First-principles data

Calculations on TaCo2B2 (I4/mmm) (-2.25% biaxial strain in the (110) plane, other dimensions held) with HSE03 (remark: without LO-TO splitting) yield a maximum zone-center phonon frequency (no LO-TO splitting) of 736 cm^-1.
With HSEsol, we obtain for cubic Ru4Cu3NiP4 (P-43m) a bulk modulus B of 235 GPa.
Calculations on orthorhombic RhPt2NiAl4 (Cmmm) with PET-OMat-S (machine-learned potential) (remark: without LO-TO splitting) yield a maximum zone-center phonon frequency (no LO-TO splitting) of 358 cm^-1.
With HSE06, we obtain for wurtzite cadmium oxide a calculated minimum direct band gap of 1.125 eV. As measured, CdO (rock salt, Fm-3m) has a smallest direct gap of 2.3 eV.